Simulation summary

Calculations on SnNa₄S₄ (P4̄2₁c, No. 114) ([110] axis strained uniaxially by -1%) with r2SCAN yield a conduction-band effective mass of 0.36 m0. Calculations on Hf₂CaPbO₆ (Pmm2, No. 25) with PBEsol yield a conduction-band effective mass of 0.69 m0. With rVV10, we obtain for Sn2Ge2SSe3 (Pm) (+3% biaxial strain in the (001) plane, other dimensions held) (remark: doubtful) a conduction-band effective mass of 0.41 m0. With LDA, we obtain for Al₂GaN₃ (Cm, No. 8) a conduction-band effective mass of 0.28 m0. Calculations on InGaSe2 (R3m) with LDA (remark: doubtful: the gap is so narrow that the bands may be inverted) yield a conduction-band effective mass of 0.06 m0. With PBE, we obtain for Pb₄MgSe₃Te₂ (Cm, No. 8) ([100]–[010] shear strain: +2.25%) a conduction-band effective mass of 0.20 m0. Calculations on ordered Mg₀.₂₅Cd₀.₇₅S₀.₃₇₅Se₀.₆₂₅ (Cm, No. 8) with r2SCAN yield a conduction-band effective mass of 0.15 m0. Calculations on a 2D slab of ordered Cd₀.₅Zn₀.₅F₂ (uniaxial strain ε_xx = +2.4%, x ∥ shortest lattice vector) with PBEsol yield a conduction-band effective mass of 0.55 m0. Calculations on Hf₂PbSrO₆ (Pmm2, No. 25) with PBE+U (remark: doubtful) yield a conduction-band effective mass of 1.08 m0. Calculations on ordered Ge₀.₅Si₀.₅O₂ (Pc, No. 7) ([010] axis strained uniaxially by +1%) with PBEsol yield a conduction-band effective mass of 0.61 m0. Calculations on Ge₂SbAsS₅ (P3m1, No. 156) with rev-vdW-DF2 yield a conduction-band effective mass of 0.59 m0. Calculations on MoW₂O₉ (Cmmm, No. 65) ([100]–[010] shear strain: +2.25%) with PBE (remark: doubtful: the gap is so narrow that the bands may be inverted) yield a conduction-band effective mass of 0.23 m0.